spinel CdIn2O4 (Fd-3m), no spin / r2SCAN / mass density: 6.92 g/cc / cohesive energy per atom: 4.16 eV per atom; vs observed: CdIn2O4 (spinel, Fd-3m): density = 6.92 g/cm³ (powder)
Ni<sub>2</sub>Al (P6<sub>4</sub>22, hexagonal) / r2SCAN / mass density: 7.02 g/cc / energy relative to the most stable decomposition products: 104 meV atom⁻¹ / cohesive energy per atom: 4.71 eV per atom / electronic DOS g(E<sub>F</sub>): 0.58 per eV per atom
LaEuAl<sub>2</sub>O<sub>6</sub> (Imm2, orthorhombic) / r2SCAN / mass density: 6.87 g/cc / energy relative to the most stable decomposition products: 15 meV atom⁻¹ / cohesive energy per atom: 6.47 eV per atom / electronic DOS g(E<sub>F</sub>): 0.08 per eV per atom
TiNi<sub>2</sub>B<sub>2</sub> (I4/mmm, tetragonal) / r2SCAN / mass density: 6.62 g/cc / energy relative to the most stable decomposition products: 103 meV atom⁻¹ / cohesive energy per atom: 5.89 eV per atom / electronic DOS g(E<sub>F</sub>): 0.58 per eV per atom
Rb<sub>2</sub>O<sub>2</sub> (Immm, orthorhombic) / r2SCAN+rVV10 / mass density: 3.92 g/cc / energy relative to the most stable decomposition products: -105 meV atom⁻¹ / cohesive energy per atom: 3.02 eV per atom; vs observed: density = 3.8 g/cm³ (orthorhombic, 298 K)
La<sub>2</sub>NiInO<sub>6</sub> (P-1, triclinic) / r2SCAN+U / mass density: 7.09 g/cc
KAgF3 (Pm-3m) / r2SCAN / mass density: 4.21 g/cc / energy relative to the most stable decomposition products: 6 meV atom⁻¹ / cohesive energy per atom: 3.31 eV per atom / electronic DOS g(E<sub>F</sub>): 0.27 per eV per atom
Li2Fe3NbO8 (Cc) / r2SCAN+U / mass density: 4.51 g/cc / energy relative to the most stable decomposition products: 80 meV atom⁻¹
Sr<sub>5</sub>TeS<sub>4</sub> (R-3m, rhombohedral) / r2SCAN / mass density: 3.92 g/cc / cohesive energy per atom: 4.66 eV per atom
LuBiF<sub>6</sub> (Fm-3m, cubic) / r2SCAN / mass density: 4.86 g/cc / energy relative to the most stable decomposition products: 102 meV atom⁻¹ / cohesive energy per atom: 4.89 eV per atom
Ba<sub>2</sub>SbCl (Fm-3m, cubic) / r2SCAN+rVV10 / mass density: 5.20 g/cc / energy relative to the most stable decomposition products: 104 meV atom⁻¹ / cohesive energy per atom: 4.04 eV per atom
BaFeGaO<sub>4</sub> (C2, monoclinic) / r2SCAN+rVV10 / mass density: 4.92 g/cc / cohesive energy per atom: 5.40 eV per atom
GdNiBC (P4/nmm) / r2SCAN / mass density: 8.05 g/cc / energy relative to the most stable decomposition products: -18 meV atom⁻¹ / cohesive energy per atom: 6.16 eV per atom / electronic DOS g(E<sub>F</sub>): 0.19 per eV per atom
LuMgTl (P-62m, hexagonal) / r2SCAN / mass density: 9.27 g/cc / energy relative to the most stable decomposition products: -106 meV atom⁻¹ / cohesive energy per atom: 3.05 eV per atom / electronic DOS g(E<sub>F</sub>): 0.11 per eV per atom
Tl3MnFeTe4 (P1) / r2SCAN / mass density: 6.52 g/cc / cohesive energy per atom: 2.91 eV per atom
Ac<sub>2</sub>GeI<sub>2</sub> (R-3m, rhombohedral) / r2SCAN+rVV10 / mass density: 6.29 g/cc / energy relative to the most stable decomposition products: -19 meV atom⁻¹ / cohesive energy per atom: 4.39 eV per atom
Fe<sub>3</sub>As (I4/mmm, tetragonal) / r2SCAN / mass density: 7.98 g/cc / energy relative to the most stable decomposition products: 73 meV atom⁻¹ / cohesive energy per atom: 4.20 eV per atom / electronic DOS g(E<sub>F</sub>): 0.68 per eV per atom
monoclinic NiP<sub>2</sub> / PBE / mass density: 4.48 g/cc / energy relative to the most stable decomposition products: 20 meV atom⁻¹ / cohesive energy per atom: 4.29 eV per atom; vs observed: density = 4.62 g/cm³
Ti<sub>2</sub>Cd<sub>4</sub>O (P-3m1, trigonal) / r2SCAN / mass density: 7.86 g/cc / energy relative to the most stable decomposition products: 68 meV atom⁻¹ / cohesive energy per atom: 3.14 eV per atom / electronic DOS g(E<sub>F</sub>): 0.35 per eV per atom
Nb4B3C2 (Cmcm) / PBE / mass density: 7.39 g/cc / energy relative to the most stable decomposition products: -4 meV atom⁻¹ / cohesive energy per atom: 7.64 eV per atom / electronic DOS g(E<sub>F</sub>): 0.19 per eV per atom
BaHf(BO<sub>3</sub>)<sub>2</sub> (R-3c, rhombohedral) / PBE / mass density: 5.37 g/cc / energy relative to the most stable decomposition products: -33 meV atom⁻¹ / cohesive energy per atom: 6.92 eV per atom
LiMnMo<sub>2</sub>ReO<sub>11</sub> (P3, trigonal) / r2SCAN+U / mass density: 3.05 g/cc / energy relative to the most stable decomposition products: 42 meV atom⁻¹
NbMnAs (Pnma, orthorhombic) / LDA / mass density: 9.03 g/cc / electronic DOS g(E<sub>F</sub>): 0.75 per eV per atom
SrHgSi (C2/m, monoclinic) / r2SCAN / mass density: 6.79 g/cc / energy relative to the most stable decomposition products: -9 meV atom⁻¹ / cohesive energy per atom: 2.81 eV per atom / electronic DOS g(E<sub>F</sub>): 0.36 per eV per atom
GdTaC<sub>2</sub> (R-3m, rhombohedral) / r2SCAN / mass density: 11.24 g/cc / energy relative to the most stable decomposition products: -13 meV atom⁻¹ / cohesive energy per atom: 7.34 eV per atom / electronic DOS g(E<sub>F</sub>): 0.15 per eV per atom
CsYZnTe<sub>3</sub> (Cmcm, orthorhombic) / r2SCAN+rVV10 / mass density: 5.21 g/cc / energy relative to the most stable decomposition products: -20 meV atom⁻¹ / cohesive energy per atom: 3.70 eV per atom; vs observed: density = 5.229 g/cm³ (orthorhombic, 153 K, X-ray density)
Ho<sub>2</sub>ReOsB<sub>4</sub> (Pmn2<sub>1</sub>, orthorhombic) / PBE / mass density: 12.45 g/cc / energy relative to the most stable decomposition products: 6 meV atom⁻¹ / electronic DOS g(E<sub>F</sub>): 0.52 per eV per atom
HAsOBr<sub>2</sub> (P-1, triclinic) / r2SCAN+D4 / mass density: 3.55 g/cc
Eu2F2HI (P-3m1, no. 164) / r2SCAN+rVV10 / mass density: 6.67 g/cc / energy relative to the most stable decomposition products: 40 meV atom⁻¹ / cohesive energy per atom: 4.44 eV per atom
AlF6K2Rb (Fm-3m, no. 225) / r2SCAN / mass density: 2.99 g/cc / energy relative to the most stable decomposition products: 73 meV atom⁻¹ / cohesive energy per atom: 4.50 eV per atom
Ni2O6RuSc (R3, no. 146) / r2SCAN+U / mass density: 5.67 g/cc / energy relative to the most stable decomposition products: 20 meV atom⁻¹
Ti4NiBi2 (I4/mcm) / r2SCAN+rVV10 / mass density: 8.28 g/cc / cohesive energy per atom: 4.59 eV per atom / electronic DOS g(E<sub>F</sub>): 0.57 per eV per atom